Simulation summary

DFT-PBEsol gives wurtzite Ga<sub>0.75</sub>Sc<sub>0.25</sub>N doped with 16.7% Gd on the cation sites (stress-free, Ga<sub>28</sub>Sc<sub>12</sub>Gd<sub>8</sub>N<sub>48</sub> SQS supercell, one configuration) (remark: not checked against measurements) a kt² of 14.7 %.